Calculated properties

We ran r²SCAN+rVV10 on Cs2LiGaI6 (space group #44) and found that its net moment is 0.00 μB/atom.
We ran r²SCAN+U on HgNi5O6 (space group #166) and found that its net moment is 0.00 μB/atom.
When SrAuAs (space group #194) is calculated with r²SCAN+rVV10, the net moment is 0.00 μB/atom.
When CoRh3O6 (space group R3) is calculated with DFT-r2SCAN (remark: the magnetic order is undecided), the net moment is 0.00 μB/atom.
We ran DFT-r2SCAN on Sc3N (space group #164) (remark: the magnetic order is undecided) and found that its net moment is 0.16 μB/atom.
When CuAuGeSe3 (space group #2) is calculated with r²SCAN+rVV10, the net moment is 0.00 μB/atom.
When Li2GeO3 (space group #36) is calculated with r²SCANh, the net moment is 0.00 μB/atom.
We ran DFT-r2SCAN on Cs2SrSi4 (space group #198) and found that its net moment is 0.00 μB/atom.
We ran r²SCAN+rVV10 on Ca2C (space group #136) and found that its net moment is 0.00 μB/atom.
We ran r²SCAN+U on AgNi4O5 (space group #12) and found that its net moment is 0.00 μB/atom.
When NbP (space group #187) is calculated with r²SCAN+rVV10, the net moment is 0.00 μB/atom.
When Ca3CSe (space group #164) is calculated with DFT-r2SCAN (remark: the magnetic order is undecided), the net moment is 0.03 μB/atom.